Computed values

BiTeI, two-dimensional (2D) nanosheet, both in-plane lattice constants changed by +1.5%; HSE06@PBE (remark: doubtful); ionization potential 6.09 eV
Sc2Se2Te, two-dimensional (2D) nanosheet; r²SCAN (remark: doubtful); ionization potential 5.71 eV
ordered CdS0.5Se0.5, two-dimensional (2D) nanosheet; PBE0@PBE (remark: doubtful); ionization potential 5.77 eV
GaSe, two-dimensional (2D) nanosheet; r2SCAN+D3(BJ); ionization potential 6.08 eV
ordered InTe0.5Se0.5, two-dimensional (2D) nanosheet, both in-plane lattice constants changed by -1%; LDA; ionization potential 5.42 eV
HfSSe, two-dimensional (2D) nanosheet, uniaxial strain ε_xx = +3.2%, x ∥ shortest lattice vector; HSE06@PBE (remark: doubtful); ionization potential 6.12 eV
GeS, sheet, on the lattice of GeSe; HSE06; ionization potential 5.42 eV
GaTe, two-dimensional (2D) nanosheet; r2SCAN+D3(BJ); ionization potential 5.52 eV
AlPN2, two-dimensional (2D) nanosheet, both in-plane lattice constants changed by +0.8%; PBE+D4; ionization potential 5.87 eV
ordered GeS0.5Se0.5, two-dimensional (2D) nanosheet, both in-plane lattice constants changed by +1%; PBEsol; ionization potential 4.55 eV
ScSb3Te6, two-dimensional (2D) nanosheet; BLYP (remark: doubtful); ionization potential 4.85 eV
WMo2S6, two-dimensional (2D) nanosheet; revPBE; ionization potential 5.75 eV
ZnGeBr6, two-dimensional (2D) nanosheet; HSE06@PBE; ionization potential 7.77 eV
ZrSSe, two-dimensional (2D) nanosheet; PBE; ionization potential 5.84 eV
PbTiBr6, two-dimensional (2D) nanosheet, uniaxial strain ε_xx = +0.8%, x ∥ shortest lattice vector; PBEsol; ionization potential 6.66 eV
InSe, two-dimensional (2D) nanosheet, both in-plane lattice constants changed by -1.5%; HSE06@PBE; ionization potential 6.52 eV
ordered MoSe0.5S1.5, two-dimensional (2D) nanosheet, both in-plane lattice constants changed by +1.6%; LDA (remark: doubtful); ionization potential 5.79 eV
GaS, sheet; r²SCAN; ionization potential 6.52 eV
Sn3PbO4, two-dimensional (2D) nanosheet; rSCAN (remark: doubtful); ionization potential 5.79 eV
CdMgCl4, sheet, +1.6% biaxial strain in its plane; PBE; ionization potential 8.00 eV
Bi2InSbTe6, two-dimensional (2D) nanosheet; HSE06 (remark: doubtful); ionization potential 5.48 eV
CrAsS4, sheet, +1.5% biaxial strain in its plane; r²SCAN (remark: not the ground state); ionization potential 6.37 eV
CdBi2Se4, two-dimensional (2D) nanosheet, using the PbBi2Se4 cell parameters; PBEsol; ionization potential 5.80 eV
VOBr, two-dimensional (2D) nanosheet; r²SCAN; ionization potential 5.56 eV
CdZnF4, sheet; PBEsol+D3(BJ); ionization potential 8.86 eV
Sn2ZnO3, two-dimensional (2D) nanosheet, both in-plane lattice constants changed by +4%; PBEsol; ionization potential 5.04 eV
In3Ga3Se4Te2, two-dimensional (2D) nanosheet; HSE06@PBE; ionization potential 6.08 eV
GeO, sheet; HSE06; ionization potential 6.16 eV
ordered Sn0.5Ge0.5Se0.5Te0.5, two-dimensional (2D) nanosheet, uniaxial strain ε_xx = +1%, x ∥ shortest lattice vector; HSE06@PBE (remark: doubtful); ionization potential 4.93 eV
SnBiSbTe4, two-dimensional (2D) nanosheet, both in-plane lattice constants changed by -3%; PBE0@PBE; ionization potential 5.04 eV
SnBiSbSe4, two-dimensional (2D) nanosheet; PBEsol; ionization potential 5.39 eV
GeSb2Te4, two-dimensional (2D) nanosheet; PBEsol; ionization potential 4.83 eV